Simulation summary

According to r2SCAN, Mn at an interstitial site in baddeleyite-type hafnium(IV) oxide has a dNN(Mn–O) at q = +4 of 1.83 Å, a dNN(Mn–O) at q = +3 of 1.85 Å, a dNN(Mn–O) at q = 0 of 1.96 Å, a dNN(Mn–O) at q = -1 of 1.92 Å and a dNN(Mn–O) at q = -2 of 1.96 Å.